Formula & Space group & Method & Mean atoms-in-molecules (AIM) charge on La [e] & Mean atoms-in-molecules (AIM) charge on Co [e] & Mean atoms-in-molecules (AIM) charge on Sb [e] \\
\hline
La$_{6}$Co$_{13}$Sb & I4/mcm, no. 140 & DFT (r2SCAN) & 1.05 & -0.34 & -1.88 \\